Computed values

We ran harmonic transition-state theory on r2SCAN+rVV10//rev-vdW-DF2 on Ru(CO)₄* → Ru(CO)₃* + CO* on Ru(0001) precovered with 7.9 O atoms/nm² (periodic surface cell of 1.02 square nanometres) (remark: the same calculation in rev-vdW-DF2 missed its lab check on clean surfaces' barriers) and found that its log10 of the forward rate constant in s⁻¹ (200 °C) is 10.5, its log10 of the forward rate constant in s⁻¹ (300 °C) is 10.9, its log10 of the forward rate constant in s⁻¹ (400 °C) is 11.2, its log10 of the backward rate constant in s⁻¹ (300 °C, per site at unit coverages) is 9.3 and its log10 of the reaction probability per collision from the gas (300 °C, if the layer doesn't block it) is 0.0.
When F_i at the CoSi₂(111)/3C-SiC(111) CSL interface (both surfaces Si-terminated) (most stable interstitial site, one solute atom per 1.10 nm², matched at 9:13 surface cells, rotated by 13.9°, SiC strained by 1.5% and 1.5%) is calculated with r2SCAN (remark: not checked against measurements; an idealized interface, with no sites tried inside the SiC), the segregation energy from an interstitial site in bulk CoSi2 (negative if bound) is -3.08 eV.
We ran r2SCAN on Si₃Ge in the P-4m2 structure with 12.5% As occupancy of the Ge sublattice (1.5×10²¹ cm⁻³) (chemically ordered alloy, periodic neutral impurities, r2SCAN lattice of the undoped host, spin-orbit coupling neglected) (remark: the same calculation in HSE06 missed its lab check; the sampled k-points may miss some valleys) and found that its Fermi level above the valence band edge is 1.054 eV, its optical effective mass of the electrons is 0.461 m_e and its unscreened plasma energy is 2.12 eV.
When O-site vacancy in amorphous quaternary In–Ga–Zn–O, In:Ga:Zn = 2:1:1 (mean across sites) is calculated with HSE06 (remark: a learned potential made the glass; probably too shallow; leaves out levels buried in the valence band, so may be too shallow; some of its traps are shallow in r2SCAN, and may ionise in a larger cell), the filled Kohn-Sham defect level relative to the conduction band minimum (charge 0) is -1.26 eV.
We ran ωB97M-V//ωB97X-D3(BJ) on the gas-phase reaction HSO₂⁻ → SO₂ + H⁻ (remark: not checked against measurements) and found that its dissociation energy at 0 K is 2.52 eV.
We ran r2SCAN + transition-state theory with r2SCAN vibrations on Hf₂Si [I4/mcm] (stoichiometric composition) (remark: this method missed its lab check on diffusion in compounds; a lower path may exist) and found that its Arrhenius activation energy at 300 °C of the net-transport (not tracer) diffusivity of Si (in the basal plane) is 6.31 eV, its log10 of the net-transport (not tracer) diffusivity of Si in cm²/s at 100 °C (in the basal plane) is -84.6, its log10 of the net-transport (not tracer) diffusivity of Si in cm²/s at 300 °C (in the basal plane) is -54.8, its log10 of the net-transport (not tracer) diffusivity of Si in cm²/s at 400 °C (in the basal plane) is -46.6, its prefactor of the net-transport (not tracer) diffusivity of Si (in the basal plane) is 5 cm²/s and its activation volume of the net-transport (not tracer) diffusivity of Si (in the basal plane) is 0.62 atomic volumes.
When the saddle point for H migration into the Al/Rh-terminated (110) surface of RhAl (between the most favorable on-surface site and the most favorable site in the first 2.15 Å below the surface, 1.3 H atoms/nm²) is calculated with rev-vdW-DF2, the vibrational frequency of H in the fixed host (lower of two modes across the path) is 1284 cm⁻¹ and the vibrational frequency of H in the fixed host (higher of two modes across the path) is 1331 cm⁻¹.
We ran r2SCAN+rVV10 on wurtzite Al0.67Sc0.33N with B on 16.7% of the cation sites ((0001) film at +3% biaxial strain, one quasi-random Al24Sc16B8N48 cell) (remark: this method missed its lab check) and found that its optical permittivity perpendicular to c is 5.30 and its optical permittivity along c is 5.50.
When an In atom (bonded to 5 O; 3.46 Å from the defect) at an O vacancy (charge +2; the missing O was bonded to 2 In and 1 Zn; nearest metals In at 2.6 Å, In at 2.6 Å, Zn at 2.9 Å, Ga at 3.1 Å and In at 3.5 Å) in amorphous In-Ga-Zn oxide (In:Ga:Zn = 3:1:1) is calculated with r2SCAN (remark: such values missed their lab check, which had only other elements; a learned potential made the glass; includes a lasting rearrangement of the glass), the quadrupole coupling C_Q of ¹¹⁵In is 214 MHz and the field-gradient asymmetry η is 0.76.
When the reaction O-H* + MoO2Cl2 → O-MoO2Cl* + HCl at a full inhibitor layer of trimethoxy(propyl)silane (bound by Si(nPr)(OMe)3 + H* → SiC5H13O2* + CH4O; 2.5 per nm²), less one molecule per cell, on non-crystalline HfO₂ with 6.7 surface OH groups per square nanometer (surface cell area 1.19 nm², p = 10 Pa) is calculated with transition-state theory on r2SCAN+rVV10 (remark: not checked against measurements; an unconfirmed saddle; one patch of a glass that a learned potential made; with estimated vibrations), the Arrhenius activation energy of the reaction from the adsorbed state (400 °C) is 0.83 eV, the log10 of the prefactor of the reaction from the adsorbed state in s⁻¹ (400 °C) is 13.2, the log10 of the rate constant of the reaction from the adsorbed state in s⁻¹ (400 °C) is 7.0, the log10 of the reverse rate constant in s⁻¹ (400 °C) is 11.3 and the log10 of the reaction probability per collision (400 °C) is 0.0.
We ran rev-vdW-DF2 on delta-Pd₂Al₃ [P3̄m1] and found that its highest phonon frequency, without LO-TO splitting is 362 cm-1, its zero-point energy is 0.038 eV/atom and its vibrational entropy at 298 K per mole of formula units is 144.6 J/(mol K).
We ran PBEsol on an asymmetric Σ3 (778̄)//(1̄1̄4) tilt boundary about [11̄0] in BCC W (remark: the same calculation in r2SCAN missed its lab check) and found that its grain boundary energy is 1.199 J/m².